Within HSE, Au2In2Sb (#156) (remark: doubtful: it includes the strain energy of another functional's geometry) is found to have a heat of formation of -0.02 eV per atom.
Ca2CuRh3 (R-3m) was studied in AM05 (remark: doubtful: it includes the strain energy of another functional's geometry), where its heat of formation equals -0.29 eV per atom.
Within GGA-PBEsol, WRh3 (#221) is found to have a heat of formation of -0.25 eV per atom.
Within PET-MAD-S 1.6+D3(BJ) (machine-learned potential), CsTlCu2Cl4 (#23) is found to have a heat of formation of -1.16 eV per atom.
Within r²SCAN, TiZrBi (#129) is found to have a heat of formation of -0.20 eV per atom.
Zr6ZnBi2 (#189) was studied in GGA-PBEsol, where its heat of formation equals -0.40 eV per atom.
Within GGA-PBEsol, Zn2Cd2S3Se (#123) is found to have a heat of formation of -0.46 eV per atom.
Within GAM, Ag6SnSO8 (#141) is found to have a heat of formation of -0.68 eV per atom.